Computed values

- NiSi (001)/AlSb (110) interface: r2SCAN+rVV10 with HSE06 band edges (remark: this method failed a lab check: a barrier's change between two metals on one substrate) Φ_Bn 0.921 eV, Φ_Bp 0.633 eV
- TmAu (111)/RuSe₂ (100) interface: r2SCAN+rVV10 with HSE06 band edges (remark: this method failed a lab check: a barrier's change between two metals on one substrate; 4f levels left out) Φ_Bn 0.0737 eV, Φ_Bp 1.15 eV
- GaSb (110) contacted by WSi₂: r2SCAN with HSE06 band edges (remark: this method failed a lab check: a barrier's change between two contacts on one III–V crystal; this method failed a lab check: a barrier's change between two nitrides or other such compounds on Si or Ge) Φ_Bn 0.264 eV, Φ_Bp 0.273 eV
- Au (111)/WO₃ (−101) (monoclinic tungsten trioxide structure): r2SCAN+rVV10 with HSE06 band edges Φ_Bn 0.123 eV